Calculated properties

formula; symmetry; system; functional; remark; result
rhombohedral Cd3Zn2STe4; R3m, no. 160; -; PET-OMAD-S+D3(BJ) (machine-learned potential); -; "frequency of the lowest Γ-point optical mode (negative values denote imaginary frequencies) 20.41 1/cm; lattice thermal conductivity at 300 K, averaged over x, y and z 2.340 W/m·K; κL perpendicular to c at 300 K 2.729 W/m·K; κph ∥ c at 300 K 1.560 W/m·K; Tr(κL)/3 at 300 K with zero isotopic mass variance 2.374 W/m·K"
trigonal Ga3Al3TeSe2S3; P31m, no. 157; +1% (0001) biaxial strain; r2SCAN+D3(BJ); -; "ΔE vs. the undeformed cell 1.855 meV/atom; average in-plane stress (tensile positive) 1.209 GPa"
tetragonal MgAg2GeSe4; I-4, no. 82; -; hybrid DFT (HSE06); -; formation energy -0.58 eV atom⁻¹
tetragonal WRuNi2; P4/mmm, no. 123; -; hybrid DFT (HSE06); doubtful: it includes the strain energy of another functional's geometry; formation energy 0.06 eV atom⁻¹